Calculated properties

At the rVV10 level, InAl5N5As in P3m1 shows a V/N of 13.3 Å³ per atom. According to PBE, NbAlB4 in Pmmm has a V/N of 8.9 Å³ per atom. According to Stillinger-Weber (force field), ZnCdHg2S2Te2 in P3m1 ((0001) in-plane biaxial strain of -1%) has a V/N of 27.5 Å³ per atom. According to PBEsol, CaCdPb in P-62m has a V/N of 26.7 Å³ per atom. At the PET-OMAD-S (machine-learned potential) level, RbMoRuAs2 in I-4m2 (+1.6% uniaxial strain along [110]) shows a V/N of 22.7 Å³ per atom. At the PBE level, Tl3Cl2Br in P-6m2 shows a V/N of 35.8 Å³ per atom. At the PET-OMat-S (machine-learned potential) level, Li2CoCl4 in Cmmm (uniaxial [100] strain of +1.6%) shows a V/N of 19.6 Å³ per atom. At the r2SCAN level, Hf6NbC4N3 in R3m (-2% biaxial strain in the (11-20) plane) shows a V/N of 11.7 Å³ per atom.